Relaxed structures from a DFT study of the aqueous oxidation of the Si-Si bond of SiH2(OH)-SiH3 (a cluster model of silicon) by H2O2 with F⁻; 3 further explicit waters, its parts already together, multistep oxidation

They can include metastable forms and fragments. Learned potentials proposed many of the starting structures.

The reactants' complex (1 F, 14 H, 6 O and 2 Si atoms, charge -1, singlet), relaxed in B3LYP-D4 in a continuum of water:
23
pbc="F F F"
O -0.012 0.571 1.188
Si 1.64 0.688 1.236
Si 2.52 -1.449 1.656
O -1.414 -1.693 1.052
O -1.63 -1.788 -0.372
F -1.394 2.071 -0.241
O 0.065 1.719 -2.379
O 0.565 -1.023 -1.998
O -3.204 0.309 -0.812
H -0.561 1.224 0.625
H 2.167 1.239 -0.041
H 2.062 1.618 2.322
H 4 -1.364 1.782
H 1.974 -1.996 2.927
H 2.192 -2.398 0.56
H -0.854 -0.869 1.135
H -2.292 -1.053 -0.548
H 0.889 2.209 -2.238
H -0.488 1.912 -1.573
H 0.414 -0.062 -2.14
H -0.155 -1.294 -1.391
H -3.928 0.393 -0.173
H -2.557 1.036 -0.578

The products' complex (1 F, 14 H, 6 O and 2 Si atoms, charge -1, singlet), relaxed in B3LYP-D4 in a continuum of water:
23
pbc="F F F"
O -1.626 0.732 1.788
Si -1.25 1.849 0.663
Si 1.865 1.758 0.602
O 2.091 -1.714 -1.227
O 0.292 1.651 0.089
F -1.607 -1.659 1.029
O 0.155 0.02 -2.327
O 0.931 -2.175 1.276
O -1.963 -1.533 -1.535
H -1.644 -0.245 1.504
H -2.119 1.751 -0.53
H -1.351 3.172 1.315
H 2.729 1.677 -0.595
H 2.068 3.053 1.296
H 2.172 0.647 1.532
H 1.69 -1.882 -0.343
H 0.204 0.688 -1.62
H 1.452 -1.111 -1.667
H -0.638 -0.522 -2.087
H 1.274 -1.484 1.862
H -0.045 -1.982 1.197
H -2.817 -1.099 -1.68
H -1.864 -1.59 -0.541

An intermediate (1 F, 14 H, 6 O and 2 Si atoms, charge -1, singlet), relaxed in B3LYP-D4 in a continuum of water:
23
pbc="F F F"
O -0.241 -2.53 1.416
Si 0.329 -0.868 0.805
Si 0.039 -1.569 -1.438
O 1.159 1.714 1.211
O 0.824 0.797 0.128
F -2.53 -3.2 1.367
O -1.021 2.245 -1.268
O -1.268 3.026 1.362
O 3.106 0.92 -1.367
H 0.343 -3.278 1.214
H -0.788 -0.259 1.572
H 1.645 -1.026 1.479
H -1.399 -1.885 -1.683
H 0.791 -2.837 -1.667
H 0.459 -0.615 -2.502
H 0.3 2.188 1.361
H -1.525 -2.914 1.378
H -0.334 1.655 -0.865
H -1.684 1.644 -1.641
H -1.926 2.49 1.829
H -1.401 2.819 0.407
H 2.266 0.865 -0.846
H 2.858 0.62 -2.254

An intermediate (1 F, 14 H, 6 O and 2 Si atoms, charge -1, singlet), relaxed in B3LYP-D4 in a continuum of water:
23
pbc="F F F"
O -1.339 0.001 0.136
Si -1.464 -1.76 -1.054
Si 0.852 -1.557 -1.404
O -1.129 -4.325 -1.599
O -1.822 -3.149 -2.105
F 1.432 2.101 1.284
O 0.263 0.047 2.295
O -0.119 2.231 -0.765
O 1.661 4.222 2.762
H -0.971 0.822 -0.295
H -2.393 -0.924 -1.85
H -1.911 -2.347 0.231
H 1.607 -1.612 -0.122
H 1.166 -0.248 -2.042
H 1.391 -2.623 -2.293
H -0.477 -4.499 -2.302
H -0.82 -0.073 0.985
H -0.177 0.325 3.112
H 0.751 0.861 1.965
H 0.532 2.221 -0.001
H 0.407 2.013 -1.549
H 1.007 4.854 2.431
H 1.556 3.417 2.181
